Calculated properties

When Ga2AsP(001) with a V5Si3 overlayer is calculated with r2SCAN with HSE06 band edges (remark: this method failed its lab check), the Schottky barrier to the conduction band is 0.95 eV and the Schottky barrier to the valence band is 0.85 eV.

We ran r2SCAN with HSE06 band edges on AlP(110) with a Bi overlayer (remark: this method failed a lab check: a barrier's change between two contacts on one III–V crystal; this method failed a lab check: a barrier's change between two nitrides or other such compounds on Si or Ge) and found that its Schottky barrier to the conduction band is 0.79 eV and its Schottky barrier to the valence band is 1.47 eV.

We ran r2SCAN+rVV10 with HSE06 band edges on a Nb2GaC(0001) contact to ZnO(10-10) (remark: this method failed a lab check: a barrier's change between two metals on one substrate) and found that its Schottky barrier to the conduction band is -0.04 eV and its Schottky barrier to the valence band is 2.56 eV.

When C49-TiSi2 on Si(110), with segregated Pt is calculated with r2SCAN with HSE06 band edges (remark: this method failed its lab check), the Schottky barrier to the conduction band is 0.78 eV and the Schottky barrier to the valence band is 0.34 eV.

We ran r2SCAN+rVV10 with HSE06 band edges on a Cr3Si(110) contact to ScPtSb(110) (remark: this method failed a lab check: a barrier's change between two metals on one substrate) and found that its Schottky barrier to the conduction band is 0.68 eV and its Schottky barrier to the valence band is 0.10 eV.

We ran r2SCAN+rVV10 with HSE06 band edges on a LaSn3(100) contact to Cr2O3(10-11) (remark: this method failed a lab check: a barrier's change between two metals on one substrate) and found that its Schottky barrier to the conduction band is 1.98 eV and its Schottky barrier to the valence band is 2.57 eV.

When a WN(0001) contact to Lu2WO6(001) is calculated with r2SCAN+rVV10 with HSE06 band edges (remark: this method failed a lab check: a barrier's change between two metals on one substrate), the Schottky barrier to the conduction band is 0.99 eV and the Schottky barrier to the valence band is 3.75 eV.

We ran r2SCAN+rVV10 with HSE06 band edges on a Pd3S(110) contact to PrScO3(100) (remark: this method failed a lab check: a barrier's change between two metals on one substrate; 4f levels left out) and found that its Schottky barrier to the conduction band is 3.33 eV and its Schottky barrier to the valence band is 2.73 eV.

We ran r2SCAN with HSE06 band edges on PdH on GaN(0001) (remark: this method failed its lab check) and found that its Schottky barrier to the conduction band is 1.70 eV and its Schottky barrier to the valence band is 1.45 eV.

We ran r2SCAN+rVV10 with HSE06 band edges on a Co2Si(100) contact to SiO2(001) [P41212] (remark: this method failed a lab check: a barrier's change between two metals on one substrate) and found that its Schottky barrier to the conduction band is 3.65 eV and its Schottky barrier to the valence band is 3.90 eV.

We ran r2SCAN+rVV10 with HSE06 band edges on a ZrSi(001) contact to HgCdO2(100) (remark: this method failed a lab check: a barrier's change between two metals on one substrate) and found that its Schottky barrier to the conduction band is -0.13 eV and its Schottky barrier to the valence band is 1.98 eV.

When InGaAs2(001) with a ScCu2Ga overlayer is calculated with r2SCAN with HSE06 band edges (remark: this method failed its lab check), the Schottky barrier to the conduction band is -0.36 eV and the Schottky barrier to the valence band is 0.88 eV.

We ran r2SCAN with HSE06 band edges on Si(100) with a ZrSi2 overlayer, with Li segregated at the interface (remark: this method failed its lab check) and found that its Schottky barrier to the conduction band is 0.10 eV and its Schottky barrier to the valence band is 1.02 eV.

When AlGaN2(0001) with a ZrC overlayer is calculated with r2SCAN with HSE06 band edges (remark: this method failed its lab check), the Schottky barrier to the conduction band is 0.58 eV and the Schottky barrier to the valence band is 3.61 eV.

We ran r2SCAN+rVV10 with HSE06 band edges on an YMg(110) contact to GdAlO3(001) (remark: this method failed a lab check: a barrier's change between two metals on one substrate; 4f levels left out) and found that its Schottky barrier to the conduction band is 2.21 eV and its Schottky barrier to the valence band is 4.62 eV.

When a-Si0.8Hf0.2O1.71N0.19 deposited on GaN is calculated with r2SCAN with hybrid band edges (remark: a learned potential made the glass; this method failed a lab check: barrier for electrons), the electron barrier height is 3.269 eV.

When a TiRe(100) contact to CoO(100) is calculated with r2SCAN+rVV10 with HSE06 band edges (remark: this method failed a lab check: a barrier's change between two metals on one substrate), the Schottky barrier to the conduction band is 2.07 eV and the Schottky barrier to the valence band is 1.54 eV.

When a-Hf0.7Sn0.3O1.71N0.19 deposited on 4H-SiC is calculated with r2SCAN with hybrid band edges (remark: a learned potential made the glass; this method failed a lab check: barrier for electrons), the electron barrier height is -0.401 eV.

We ran r2SCAN+rVV10 with HSE06 band edges on a LiGa(110) contact to HfSiO4(100) (remark: this method failed a lab check: a barrier's change between two metals on one substrate) and found that its Schottky barrier to the conduction band is 2.13 eV and its Schottky barrier to the valence band is 5.16 eV.

We ran r2SCAN with HSE06 band edges on Si(100) with a Rh2Si overlayer, with As segregated at the interface (remark: this method failed its lab check) and found that its Schottky barrier to the conduction band is 0.43 eV and its Schottky barrier to the valence band is 0.69 eV.

We ran r2SCAN+rVV10 with HSE06 band edges on a Ta2N(0001) contact to GaS(0001) (remark: this method failed a lab check: a barrier's change between two metals on one substrate) and found that its Schottky barrier to the conduction band is 1.49 eV and its Schottky barrier to the valence band is 0.79 eV.

When TaPd2 on InP(110) is calculated with r2SCAN with HSE06 band edges (remark: this method failed its lab check), the Schottky barrier to the conduction band is 0.25 eV and the Schottky barrier to the valence band is 1.08 eV.

When a-Hf2P2O9 deposited on GaSb is calculated with r2SCAN with hybrid band edges (remark: a learned potential made the glass; this method failed its lab check), the electron barrier height is 3.108 eV and the hole barrier height is 4.695 eV.

We ran r2SCAN+rVV10 with HSE06 band edges on a PtSi(100) contact to Mg3Nb6O11(10-10) (remark: this method failed a lab check: a barrier's change between two metals on one substrate) and found that its Schottky barrier to the conduction band is 0.79 eV and its Schottky barrier to the valence band is 0.39 eV.